Compound  Space group  Case  Functional  Remark  Result
reaction GaH$_2$(OH$_2$)⁺(g) → GaH$_2$⁺(g) + H$_2$O(g)  -  -  ωB97M-V//ωB97X-D3(BJ)  not checked against measurements  dissociation energy at 0 K 1.58 eV
CaHg2  P6/mmm  r2SCAN structure  r2SCAN + SOC + Boltzmann transport with a constant mean free path  the same calculation in r2SCAN missed its lab check  apparent carrier density from the size of the mean Hall coefficient at 295 K 1.78 ×10²² cm⁻³; Hall mobility at 295 K per nm of mean free path 2.05 cm²/(V s)
c-BN  -  nitrogen self-interstitial (N$_{i}$), in its lowest form at each charge  HSE06 hybrid DFT  not checked against measurements  transition level above the valence band top at a hydrostatic volume change of -1.5% (+1/0) 1.768 eV; transition level above the valence band top at a hydrostatic volume change of +1.5% (+1/0) 1.756 eV; transition level above the valence band top at -2% biaxial strain in the (001) plane in the most favourable orientation (+1/0) 1.571 eV; transition level above the valence band top at +2% biaxial strain in the (001) plane in the most favourable orientation (+1/0) 1.358 eV; transition level above the valence band top at -1% strain under uniaxial stress along [110] in the most favourable orientation (+1/0) 1.687 eV; transition level above the valence band top at +1% strain under uniaxial stress along [110] in the most favourable orientation (+1/0) 1.659 eV
aqueous substitution reaction between CH$_3$COOH and Si(NH$_2$)$_3$(N(SiH$_3$)$_2$) yielding Si(NH$_2$)$_3$(OC(O)(CH$_3$)) and SiH$_3$(NHSiH$_3$)  -  undissociated molecules at 1 mol/L in pure water, no explicit solvent  r2SCAN-D4/SMD//B3LYP-D4  checked against only a few measurements  Gibbs energy of reaction at 25 °C -28.8 kJ/mol
gas-phase dissociative electron attachment e⁻ + RuEt(CO)2 → Ru(CO)2 + C2H5⁻  -  -  PBE0-D3(BJ)//ωB97X-D3(BJ)  not checked against measurements  thermochemical threshold energy at 0 K 2.94 eV
bixbyite In$_2$O$_3$  Ia$\bar{3}$, #206  oxygen self-interstitial paired with silicon incorporated on the indium sublattice (O$_{i}$–Si$_{In}$), charge -1, on the In site with 6 O at 2.13 to 2.23 Å, atom: O with 3 In at 2.07 to 2.10 Å and 1 O at 2.68 Å, 3.1 Å from the defect  HSE06 ΔSCF on r2SCAN geometries  such values missed their lab check  core-level O 1s binding-energy shift (relative to the perfect crystal) -1.10 eV
Sc(CH3)I2 adsorbed on Al/Sc-terminated Al3Sc(111)  -  -  r2SCAN+rVV10//rev-vdW-DF2  the same calculation in rev-vdW-DF2 missed its lab check  formation energy (against Sc(s), CH4(g), HI(g) and H2(g)) -5.27 eV
amorphous InGaZnO_x (In/Ga/Zn molar ratio 5/1/3)  -  O atom (bonded to 3 In and 1 Zn; 3.02 Å from the defect) at an O vacancy (charge +2; the missing O was bonded to 3 In; nearest metals In at 2.1 Å, In at 2.4 Å, In at 2.5 Å, Ga at 3.1 Å and Zn at 3.5 Å)  HSE06 on r2SCAN geometries  such values missed their lab check; a learned potential made the glass  quadrupole coupling C_Q of ¹⁷O 4.02 MHz
amorphous Al$_2$O$_3$ with 7.2 OH/nm²  -  reaction [C6H6N]* + Mo(C6H6)2 → [C6H6N]Mo(C6H6)* + C6H6 at a full inhibitor layer of aniline (bound by aniline + OH* → C6H6N* + H2O; 4.5 per nm²), 1.11 nm² cell, gas at 10 Pa  transition-state theory on r2SCAN+rVV10  not checked against measurements; a higher saddle may lie on the way; from a constrained structure, not a true saddle; one patch of a glass that a learned potential made; the slab has a lower form; with estimated vibrations  Arrhenius activation energy of the reaction from the adsorbed state (250 °C) 5.39 eV; log10 of the prefactor of the reaction from the adsorbed state in s⁻¹ (250 °C) 13.5; log10 of the rate constant of the reaction from the adsorbed state in s⁻¹ (250 °C) -38.5; log10 of the reverse rate constant in s⁻¹ (250 °C) -15.3
the reaction MoCp(CO)2(NO)* + O* → Mo(cyclo[CCHCHCHCH])(CO)2(NO)* + OH* on Mo(110)  -  -  rev-vdW-DF2  a much lower path may exist; further bonds break past the saddle  C-H distance in the transition state (breaking bond) 1.42 Å; H-O distance in the transition state (forming bond) 1.19 Å; magnitude of the transition state's imaginary frequency (rigid slab) 1095 cm-1; net Bader charge on the adsorbate in the transition state -3.25 e; zero-point correction to the forward barrier -0.15 eV
electron-induced heterolytic cleavage TaCl$_3$Br$_2$ → TaCl$_2$Br$_2$⁺ + Cl⁻ in the gas phase  -  -  B2GP-PLYP-D3(BJ)//ωB97X-D3(BJ)  not checked against measurements  thermochemical threshold energy at 0 K 7.05 eV
gas-phase reaction MoH2Cp2 → MoCp2 + H2  -  -  optB88-vdW//ωB97M-V  the same calculation in ωB97M-V missed its lab check on main-group barriers; a bond opens before this saddle, over an unknown barrier; the products need a change of spin  activation enthalpy at 298 K (one step) 155.9 kJ/mol
HfZrO$_4$ (hafnium zirconium oxide)  Pc, #7  hafnium-site vacancy paired with tungsten incorporated on the hafnium sublattice (V$_{Hf}$–W$_{Hf}$), polar orthorhombic phase, Hf and Zr in alternate (001) planes, charge -2, atom: W with 7 O at 1.77 to 2.23 Å, part of the defect  r2SCAN meta-GGA  -  Bader charge of W (ground state) 3.00 e
gas-phase negative ion formation via e⁻ + TiOCl → TiO + Cl⁻  -  -  r2SCAN-D4//ωB97X-D3(BJ)  not checked against measurements  thermochemical threshold energy at 0 K 0.99 eV
gaseous CBr2I2  -  name: dibromodiiodomethane  B2GP-PLYP-D3(BJ)//ωB97X-D3(BJ)  not checked against measurements  adiabatic ionization energy (the cation is rearranged) 9.04 eV; vertical electron affinity 1.25 eV; adiabatic electron affinity 1.87 eV; anion vertical detachment energy 2.63 eV
the reaction TaF5* + SiCl3* → TaF4* + SiCl3F* on Si-terminated TaSi2(10-12)  -  -  rev-vdW-DF2  this method missed its lab check; further bonds break past the saddle  activation barrier from the separately adsorbed reactants 0.92 eV